Q: What does rev-vdW-DF2 give for the reaction Rh(cod)* → Rh* + cod* on Rh(100) (cod: 1,5-cyclooctadiene) (remark: this method puts whole depositions too far uphill)?
A: The reaction energy (each species adsorbed separately) is 0.39 eV.

Q: What does r2SCAN+rVV10//rev-vdW-DF2 give for the reaction Hf(MeCp)2(NH3)* → Hf(MeCp)2(NH2)* + H* on Hf/N-terminated HfN(100) (remark: this method puts whole depositions too far uphill)?
A: The reaction energy (each species adsorbed separately) is -2.21 eV.

Q: What does HSE06-D3(BJ)//r2SCAN+rVV10 give for the etch step (*Si)2(*SiF)SiF → the surface without it + SiF2(g) (SiF2 leaving, with its neighbour's F; doped with As; As in place of a subsurface Si, two bonds from the site) on Si(100)(2×1) with two F atoms per dimer (one on each Si) (1.18 nm² supercell) (remark: not checked against measurements; a state is metallic, and so sensitive to the k-mesh; for the first to leave a perfect terrace; for very heavy doping, and the dopant's effect is uncertain by about 0.1 eV; its electronic state is in doubt)?
A: The reaction energy (to the adsorbed products, before desorption) is 3.94 eV.

Task: estimate the optB88-vdW//rev-vdW-DF2 result for the reaction Al(CH3CH(CH2)CH3)2* → Al(CH3CH(CH2)CH3)* + CH3CH(CH2)CH3* on Al/Cu-terminated η2-CuAl(001) (axes b < c < a) (remark: this method puts whole depositions too far uphill).
Answer: reaction energy (each species adsorbed separately) -0.33 eV

Q: What does RPBE//rev-vdW-DF2 give for Mo(NH2)Br3* + H* → Mo(NH2)Br2* + HBr* on the Mo/N-terminated β-Mo2N(001) surface (remark: this method puts whole depositions too far uphill)?
A: The reaction energy (each species adsorbed separately) is 2.20 eV.

Task: estimate the HSE06-D3(BJ)//r2SCAN+rVV10 result for the reaction F* + H* → HF(g) (recombinative desorption) at the two atoms of one dimer (Ge-F and Sn-H) on Ge(001)-(2×1) with no spectator adsorbates around the reaction site (surface cell area 2.56 nm²) (remark: not checked against measurements).
Answer: reaction energy (to the separated products) 1.04 eV, reaction energy (to the adsorbed products, before desorption) 0.84 eV and desorption energy of the gaseous product 0.20 eV

Q: What does optB88-vdW//rev-vdW-DF2 give for the reaction MoH2Cp2* → MoHCp2* + H* on Si-terminated Mo5Si3(110) (remark: this method puts whole depositions too far uphill)?
A: The reaction energy (each species adsorbed separately) is -0.70 eV.

Q: What does optB88-vdW//rev-vdW-DF2 give for the reaction Hf(CH3NCH2)* → Hf* + CH3NCH2* on Si-terminated HfSi(210) (axes b < c < a) (remark: this method puts whole depositions too far uphill)?
A: The reaction energy (each species adsorbed separately) is 1.11 eV.

Task: estimate the optB88-vdW//rev-vdW-DF2 result for the reaction Al(CH3)3* → Al(CH3)2* + CH3* on Al/Ni-terminated NiAl(110) precovered with 2.4 acac per nm² (1.64 nm² cell, acac: acetylacetonate) (remark: this method puts whole depositions too far uphill).
Answer: reaction energy (each species adsorbed separately) -0.58 eV

Q: What does HSE06-D3(BJ)//r2SCAN+rVV10 give for the etch step (*Si)2(*SiCl)GeCl + H(g) → (*Si)(*SiCl)GeHCl + *Si• (H• breaking the Ge-Si back bond, from the Ge side) on (100)-oriented Si0.5Ge0.5 with a 2×1 surface whose dimer atoms each carry one Cl (one Ge whose initial neighbour distances are Cl 2.16, Si 2.40, Si 2.41, Si 2.46 Å, with the 2.41 Å bond the one that breaks, in a 1.22 nm² cell) (remark: not checked against measurements; one random arrangement of the alloy; the product isn't quite the equation's)?
A: The reaction energy (from the separated reactants to the product, at the best site found) is -0.71 eV.

Q: What does RPBE//rev-vdW-DF2 give for N2O(ads) → NO(ads) + N(ads) on Me-amd-precovered (2.5 nm⁻²) Ir(111) (1.61 nm² cell, Me-amd: N,N'-dimethylacetamidinate) (remark: not checked against measurements)?
A: The reaction energy (each species adsorbed separately) is -1.28 eV.

Q: What does rev-vdW-DF2//r2SCAN+rVV10 give for the etch step *ReF4 + *F → ReF5(g) (the Re is an adatom, and takes F from the terrace) on Re(0001) with a terrace F coverage of 8.6 nm⁻² (surface unit cell of 1.05 nm²) (remark: not checked against measurements; the reference surface relaxed to a lower form; the surface rearranged as it relaxed)?
A: The reaction energy (to the adsorbed products, before desorption) is 0.08 eV.